reaction Ru(EtCp)(dmpd)* → Ru(CH3C(CH)CHC(CH2)CH3)(EtCp)* + H* on Ru(0001) precovered with 7.5 NH per nm², 1.59 nm² cell, dmpd: 2,4-dimethylpentadienyl
functional: rev-vdW-DF2
C-H bond length in the transition state (breaking bond): 1.56 Å
modulus of the imaginary harmonic frequency of the transition structure on a rigid slab: 1017 1/cm
net atomic Bader charges summed over the adsorbate in the transition state: -0.24 e
ΔE<sub>ZPE</sub>‡ for the forward reaction: -0.22 eV

H transfer from adsorbed HCHO to the Ni/Si-terminated NiSi(010) surface (unit cell with b < a < c) to give HCO* and H*
functional: rev-vdW-DF2
C-H bond length in the transition state (breaking bond): 1.75 Å
modulus of the imaginary harmonic frequency of the transition structure on a rigid slab: 849 1/cm
net atomic Bader charges summed over the adsorbate in the transition state: -1.52 e
ΔE<sub>ZPE</sub>‡ for the forward reaction: -0.15 eV

*CH<sub>2</sub> → *CH + *H on Al<sub>3</sub>Ti(110) (Al-terminated)
functional: rev-vdW-DF2
C-H bond length in the transition state (breaking bond): 1.67 Å
modulus of the imaginary harmonic frequency of the transition structure on a rigid slab: 851 1/cm
net atomic Bader charges summed over the adsorbate in the transition state: -2.13 e
ΔE<sub>ZPE</sub>‡ for the forward reaction: -0.13 eV

reaction Rh(cod)(Cp)* → Rh(cyclo[CCHCHCHCH])(cod)* + H* on Rh(111) precovered with 5.7 NH per nm², 1.57 nm² cell, cod: 1,5-cyclooctadiene
functional: rev-vdW-DF2
C-H bond length in the transition state (breaking bond): 1.58 Å
modulus of the imaginary harmonic frequency of the transition structure on a rigid slab: 741 1/cm
net atomic Bader charges summed over the adsorbate in the transition state: -0.15 e
ΔE<sub>ZPE</sub>‡ for the forward reaction: -0.21 eV

the reaction Ir(EtCp)(cod)* → Ir(cyclo[CCH2CH2CHCHCH2CH2CH])(EtCp)* + H* on Ir(111) precovered with 7.4 O per nm², 1.61 nm² cell, cod: 1,5-cyclooctadiene
functional: rev-vdW-DF2
C-H bond length in the transition state (breaking bond): 1.95 Å
modulus of the imaginary harmonic frequency of the transition structure on a rigid slab: 509 1/cm
net atomic Bader charges summed over the adsorbate in the transition state: 0.46 e
ΔE<sub>ZPE</sub>‡ for the forward reaction: -0.16 eV

step in which adsorbed CH<sub>3</sub>C(N)CHO and adsorbed O react to give adsorbed CH<sub>3</sub>C(N)CO and adsorbed OH on Cu(111)
functional: rev-vdW-DF2
C-H bond length in the transition state (breaking bond): 1.46 Å
r(H···O) of the newly forming bond in the transition structure: 1.16 Å
modulus of the imaginary harmonic frequency of the transition structure on a rigid slab: 1094 1/cm
net atomic Bader charges summed over the adsorbate in the transition state: -1.24 e
ΔE<sub>ZPE</sub>‡ for the forward reaction: -0.21 eV

H elimination from cyclo[CH<sub>2</sub>CH<sub>2</sub>CHCHCH]* to give CpH* and H* over Al-terminated Al<sub>3</sub>Ta(110)
functional: rev-vdW-DF2
C-H bond length in the transition state (breaking bond): 1.76 Å
modulus of the imaginary harmonic frequency of the transition structure on a rigid slab: 680 1/cm
net atomic Bader charges summed over the adsorbate in the transition state: -0.91 e
ΔE<sub>ZPE</sub>‡ for the forward reaction: -0.22 eV

the reaction cyclo[C(CHCH3)CHCHCHCHCH]* → cyclo[C(CHCH2)CHCHCHCHCH]* + H* on Mo(110)
functional: rev-vdW-DF2
C-H bond length in the transition state (breaking bond): 1.52 Å
modulus of the imaginary harmonic frequency of the transition structure on a rigid slab: 996 1/cm
net atomic Bader charges summed over the adsorbate in the transition state: -1.47 e
ΔE<sub>ZPE</sub>‡ for the forward reaction: -0.14 eV